Simulation summary

wollastonite-2M (CaSiO3), Ca_i by r²SCAN with HSE06 band edges (remark: further charges may be stable) -> free-to-bound emission linewidth at 300 K (hole capture in charge state +1) 0.73 eV
K2SnBr6 [#128], (201) surface, terminated by half a plane of Br, with half a plane of Br, half a plane of K2Br2, half a plane of Br, Sn, half a plane of Br and K2Br2 beneath by r²SCAN+rVV10 -> change in distance of the outermost Br atoms from the slab midplane on relaxation -0.12 angstrom
CaAl2Te4 [#125], F_Te by r²SCAN+rVV10 with HSE06 band edges -> free-to-bound emission linewidth at 300 K (hole capture in charge state 0) 0.54 eV
ordered AgAlTe0.5S1.5 [#5], (110) surface, Ag-terminated, with S beneath and, on the other side, S-terminated, with Al beneath by r²SCAN -> surface energy averaged over both terminations 0.50 J m⁻², occupied surface-state level above the bulk VBM 0.48 eV, mean direction-averaged surface stress (tensile positive) -0.5 N/m
Pd0.746Ag0.254 [Fm-3m], random alloy by r²SCAN -> alloy mixing energy E_mix -25.1 meV/atom, ΔH_mix/[x(1 − x)] -0.133 eV per shared site, spin magnetisation per atom 0.18 μ_B/atom, density 11.45 g/cm3, V/V_Vegard − 1 -0.4 %
K2LiAlH6 [#166], Dy_Li, in equilibrium with the phases into which the crystal would decompose by r²SCAN with HSE06 band edges -> formation energy in the +2 charge state with the Fermi level at the valence band maximum -0.97 eV, formation energy in the +1 charge state with the Fermi level at the valence band maximum 1.18 eV, formation energy in the 0 charge state with the Fermi level at the valence band maximum 4.11 eV, formation energy in the -1 charge state with the Fermi level at the valence band maximum 8.17 eV, formation energy in the -2 charge state with the Fermi level at the valence band maximum 12.40 eV
NaCl-type NdBi, (111) surface, terminated by half a plane of Nd, with Bi beneath by r²SCAN+rVV10 -> surface energy 1.39 J m⁻²
AgAsS [#62] by r²SCAN -> formation energy per atom -0.12 eV/atom
CuGe2As3 [#9], (001) surface, CuGe2-terminated, with 3 As beneath by r²SCAN -> vacuum work function 4.59 eV
BiAsO4 [P21/c], interstitial As, in the growth that favours it most by r²SCAN with HSE06 band edges -> formation energy in the +5 charge state with the Fermi level at the valence band maximum -8.21 eV, formation energy in the +4 charge state with the Fermi level at the valence band maximum -5.80 eV, formation energy in the +3 charge state with the Fermi level at the valence band maximum -5.06 eV, formation energy in the +2 charge state with the Fermi level at the valence band maximum -1.30 eV, formation energy in the +1 charge state with the Fermi level at the valence band maximum 0.82 eV, formation energy in the 0 charge state with the Fermi level at the valence band maximum 3.83 eV
GeTe [#166] by r²SCAN+rVV10 -> calculated bandgap in the monolayer limit 2.04 eV, calculated minimum direct band gap of the monolayer 2.45 eV, calculated energy gap of an isolated layer including spin–orbit effects 1.74 eV
Ba4Hf3O10 [#139] by r²SCAN -> calculated E_g 4.20 eV
columbite-type MgV2O6 [#60], Va_O, site 8d at 0.08 0.12 0.6 by r²SCAN with HSE06 band edges (remark: further charges may be stable) -> unpaired electron count at charge +2 0.00, unpaired electron count at charge +1 1
macedonite (PbTiO3), Vac_O migration, ion charge: -2, path: the easiest that leads in all three directions by r²SCAN on a learned potential's paths -> 3D migration barrier 1.42 eV
Ag2SnSe2S [#36], (100) surface, Se-terminated, with Ag beneath, from the bulk band edges by HSE06 -> ionisation energy 5.85 eV
wurtz-stannite Cu2CdSiSe4, Al_Si, in the growth that favours it most by r²SCAN with HSE06 band edges -> formation energy with the Fermi level at midgap 0.21 eV